{"compound": "amorphous Ga-Zn oxide (Ga:Zn = 1:2)", "system": "Ga atom (bonded to 4 O; 3.77 Å from the defect) at an O vacancy (charge +2; the missing O was bonded to 1 Ga and 3 Zn; nearest metals Ga at 2.1 Å, Zn at 2.2 Å, Zn at 2.4 Å, Zn at 3.1 Å and Zn at 3.1 Å)", "method": "LAK on r²SCAN geometries", "remark": "such values missed their lab check; a learned potential made the glass", "⁷¹Ga quadrupolar coupling constant C_Q [MHz]": 20.9}
{"compound": "a vacancy of W beside O on Se's site in free-standing monolayer 2H-WSe2", "method": "r²SCAN+rVV10", "remark": "such values missed their lab check", "charge-state transition level (+1/0) referenced to the VBM [eV]": -0.05, "charge-state transition level (+1/0) under the CBM [eV]": 1.75, "vacuum-aligned ε(+1/0) [eV]": -5.39, "charge-state transition level (0/-1) referenced to the VBM [eV]": 0.88, "charge-state transition level (0/-1) under the CBM [eV]": 0.83, "vacuum-aligned ε(0/-1) [eV]": -4.47}
{"compound": "a shorted capacitor of polar (Pca21) Hf0.5Zr0.5O2 (001) between Si-ended MoSi2(001) electrodes", "system": "8 cation planes thick, ordered alloy, tetragonal MoSi2 strained to fit the film, abrupt single-domain model, polarization counted from cubic fluorite, polarized from bottom to top, with one O vacancy in the outermost layer at the bottom interface, one per 53 Å², neutral cell, planes counted from the interface that the polarization points away from", "method": "r²SCAN+rVV10", "remark": "not checked against measurements", "N(E_F) in cation plane 1 [per eV per cation]": 0.17, "N(E_F) in cation plane 2 [per eV per cation]": 0.0059, "N(E_F) in cation plane 3 [per eV per cation]": 0.00042, "N(E_F) in cation plane 4 [per eV per cation]": 3.9e-05, "N(E_F) in cation plane 5 [per eV per cation]": 3.5e-05, "N(E_F) in cation plane 6 [per eV per cation]": 0.00039}
{"compound": "amorphous InGaZnO4 network", "system": "reaction Ga-O + HF → Ga-F + H-O of one molecule with one Ga-O bond, at a representative 1.84 Å Ga–O bond, attacked Ga coordinated by 4 O, leaving O by 2 Ga and 2 In at 104°, 121° and 135° to the bond", "method": "PBE0-D3(BJ) on r²SCAN+rVV10 geometries", "remark": "a learned potential made the glass", "computed Γ-point band gap of the cell before the molecule is introduced [eV]": 3.34}